{"formula": "dried amorphous SiO₂ substrate with exposed, strained silicon sites and 1.4 × 10¹⁴ free OH groups per cm²", "case": "surface O atom (bonded to Si, and to In of the adsorbate; 0.8 Å below the adsorbate-free surface's top heavy atom) beside reacted InMe3 (split into C2H6In (on O) and CH3 (on Si)), coverage 0.69 per nm²", "xc": "r2SCAN+rVV10", "remark": "one small patch, and a learned potential made the glass; the surface is metastable, as it has a lower form; other products may be lower", "d_O-Si [Å]": 1.58, "r(O_surf–In_ads) [Å]": 2.04}